We ran r2SCAN on La3Au4Si4 (Immm, #71) and found that its plasma frequency is 2.54 eV, its rms Fermi velocity is 4.45 ×10⁵ m/s, its resistivity times mean free path is 37.5 ×10⁻¹⁶ Ω m², its lowest plasma frequency is 1.73 eV, its highest plasma frequency is 3.60 eV and its resistivity times mean free path along best axis is 20.3 ×10⁻¹⁶ Ω m².
When Hf3Se (Cmcm, #63) is calculated with r2SCAN, the plasma frequency is 2.98 eV, the rms Fermi velocity is 3.54 ×10⁵ m/s, the resistivity times mean free path is 21.2 ×10⁻¹⁶ Ω m², the lowest plasma frequency is 2.60 eV, the highest plasma frequency is 3.40 eV and the resistivity times mean free path along best axis is 16.5 ×10⁻¹⁶ Ω m².
We ran r2SCAN on Sc2Pt2Sn (P4/mbm, #127) and found that its plasma frequency is 4.69 eV, its rms Fermi velocity is 5.41 ×10⁵ m/s, its resistivity times mean free path is 13.9 ×10⁻¹⁶ Ω m², its lowest plasma frequency is 3.57 eV, its highest plasma frequency is 6.37 eV and its resistivity times mean free path along best axis is 9.06 ×10⁻¹⁶ Ω m².
We ran r2SCAN on Ti3Co5B2 (P4/mbm, #127) and found that its plasma frequency is 2.57 eV, its rms Fermi velocity is 2.77 ×10⁵ m/s, its resistivity times mean free path is 22.8 ×10⁻¹⁶ Ω m², its lowest plasma frequency is 1.05 eV, its highest plasma frequency is 4.19 eV and its resistivity times mean free path along best axis is 9.16 ×10⁻¹⁶ Ω m².
We ran r2SCAN on Sr2Ag3In4Al (P-4m2) and found that its plasma frequency is 5.20 eV, its rms Fermi velocity is 7.87 ×10⁵ m/s, its resistivity times mean free path is 14.7 ×10⁻¹⁶ Ω m², its lowest plasma frequency is 4.21 eV, its highest plasma frequency is 5.63 eV and its resistivity times mean free path along best axis is 12.3 ×10⁻¹⁶ Ω m².
When Sr2Rh4Sb3As (P-4m2, #115) is calculated with r2SCAN, the plasma frequency is 3.84 eV, the rms Fermi velocity is 4.88 ×10⁵ m/s, the resistivity times mean free path is 17.1 ×10⁻¹⁶ Ω m², the lowest plasma frequency is 2.03 eV, the highest plasma frequency is 4.48 eV and the resistivity times mean free path along best axis is 12.5 ×10⁻¹⁶ Ω m².
We ran r2SCAN on Ni2FeTe2 (P2_1/m, #11) and found that its plasma frequency is 2.75 eV, its rms Fermi velocity is 3.48 ×10⁵ m/s, its resistivity times mean free path is 24.6 ×10⁻¹⁶ Ω m², its lowest plasma frequency is 2.22 eV, its highest plasma frequency is 3.43 eV and its resistivity times mean free path along best axis is 15.7 ×10⁻¹⁶ Ω m².
We ran r2SCAN on Mo2Pd3Pt2 (C2/m, #12) and found that its plasma frequency is 3.78 eV, its rms Fermi velocity is 3.54 ×10⁵ m/s, its resistivity times mean free path is 13.6 ×10⁻¹⁶ Ω m², its lowest plasma frequency is 3.65 eV, its highest plasma frequency is 3.86 eV and its resistivity times mean free path along best axis is 12.8 ×10⁻¹⁶ Ω m².
When AgCuGeF6 (P-31c, #163) is calculated with r2SCAN, the plasma frequency is 0.50 eV, the rms Fermi velocity is 1.38 ×10⁵ m/s, the resistivity times mean free path is 533 ×10⁻¹⁶ Ω m², the lowest plasma frequency is 0.49 eV, the highest plasma frequency is 0.50 eV and the resistivity times mean free path along best axis is 506 ×10⁻¹⁶ Ω m².
When PrNi2Sb2 (I4/mmm, #139) is calculated with r2SCAN, the plasma frequency is 4.33 eV, the rms Fermi velocity is 6.43 ×10⁵ m/s, the resistivity times mean free path is 17.4 ×10⁻¹⁶ Ω m², the lowest plasma frequency is 4.21 eV, the highest plasma frequency is 4.56 eV and the resistivity times mean free path along best axis is 15.7 ×10⁻¹⁶ Ω m².
We ran r2SCAN on NiGaSb (F-43m, #216) and found that its plasma frequency is 5.96 eV, its rms Fermi velocity is 8.45 ×10⁵ m/s and its resistivity times mean free path is 12.2 ×10⁻¹⁶ Ω m².
We ran r2SCAN+rVV10 on Y4BCl5 (C2/m, #12) and found that its plasma frequency is 2.34 eV, its rms Fermi velocity is 3.81 ×10⁵ m/s, its resistivity times mean free path is 36.6 ×10⁻¹⁶ Ω m², its lowest plasma frequency is 0.97 eV, its highest plasma frequency is 3.70 eV and its resistivity times mean free path along best axis is 15.1 ×10⁻¹⁶ Ω m².